Simulation summary

[DFT-r2SCAN] PdAl8Si7O28 (space group P1), (1-11) surface: E_surf = 1.0 J/m^2